Computed values

Formula	Space group	Case	Functional	Remark	Result
C9H11MnN9O2	C2/c, monoclinic	-	r²SCAN+rVV10 and HSE06	-	vibrational frequency with the highest IR intensity 3249 cm-1; maximum IR mode intensity 3784 km/mol; infrared intensity sum 11810 km/mol; highest polar LO phonon frequency 3275 cm-1
TiNi4GeO8	F-43m, cubic	-	r²SCAN+U	without LO-TO splitting	maximum zone-center phonon frequency (no LO-TO splitting) 772 cm-1
Ga2H3P3O9	P63/m, hexagonal	at 300 K	r2SCAN meta-GGA	-	phonon thermal conductivity 3.1 W m⁻¹ K⁻¹; kL (no isotope scattering) 3.1 W m⁻¹ K⁻¹; lattice thermal conductivity κL for 100 nm grains 2.2 W m⁻¹ K⁻¹; thermal diffusivity due to phonons 1.5 mm²/s; heat capacity at constant volume (Cv) 2.04 MJ/(m³ K); heat-capacity-weighted anharmonic phonon linewidth as a percentage of frequency 2.7
BaCu2Te2 (barium copper telluride)	Pnma, orthorhombic	-	r²SCAN+rVV10	-	Ba RMS displacement per axis at 0 K 0.041 Å; Cu RMS displacement per axis at 0 K 0.056 Å; Te RMS displacement per axis at 0 K 0.039 Å
chalcopyrite ZnGeAs2	-	-	HSE06+SOC	-	ratio of electrical conductivity to relaxation time at 600 K without doping 0.00021 ×10¹⁸ per Ω m s; ratio of electrical conductivity to relaxation time at 900 K without doping 0.0099 ×10¹⁸ per Ω m s
AgBiO2 (silver bismuth oxide)	P21/m, monoclinic	at 300 K	r²SCAN+rVV10	-	median free path ℓ of the phonons that carry heat 20 nm; κ-weighted median phonon speed 1.7 km s⁻¹; median relaxation time of heat-carrying phonons 12 ps
InSiTe3	C2/m	-	r²SCAN+rVV10	without LO-TO splitting	maximum zone-center phonon frequency (no LO-TO splitting) 484 cm-1
Co2FeSnO6 (cobalt iron tin oxide)	R3, rhombohedral	-	r²SCAN+U	-	cv at 298 K 0.481 J g⁻¹ K⁻¹
Cu3Nb2O8 (copper niobium oxide)	P-1, triclinic	at 600 K	r2SCAN meta-GGA	-	phonon thermal conductivity 3.7 W m⁻¹ K⁻¹; kL (no isotope scattering) 3.8 W m⁻¹ K⁻¹; lattice thermal conductivity κL for 100 nm grains 3.1 W m⁻¹ K⁻¹; thermal diffusivity due to phonons 1.1 mm²/s; heat capacity at constant volume (Cv) 3.34 MJ/(m³ K); heat-capacity-weighted anharmonic phonon linewidth as a percentage of frequency 5.2
PbFCl-type TbOCl	-	electron transport	r²SCAN+SOC	-	S (600 K, doping 1e+18 cm⁻³) -512 μV/K; S (600 K, doping 1e+19 cm⁻³) -318 μV/K; S (600 K, doping 1e+20 cm⁻³) -156 μV/K; S (600 K, doping 1e+21 cm⁻³) -132 μV/K
intermetallic Ba2Ca3Bi4	P21/c, monoclinic	free holes	HSE06+SOC	-	S (300 K, doping 1e+18 cm⁻³) 475 μV/K; S (300 K, doping 1e+19 cm⁻³) 283 μV/K; S (300 K, doping 1e+20 cm⁻³) 107 μV/K; S (300 K, doping 1e+21 cm⁻³) 13 μV/K
rock-salt NaF	Fm-3m	holes	r²SCAN+SOC	The holes are so heavy that they may hop rather than move in bands, which the calculation assumes	S (600 K, doping 1e+18 cm⁻³) 912 μV/K; S (600 K, doping 1e+19 cm⁻³) 714 μV/K; S (600 K, doping 1e+20 cm⁻³) 517 μV/K; S (600 K, doping 1e+21 cm⁻³) 323 μV/K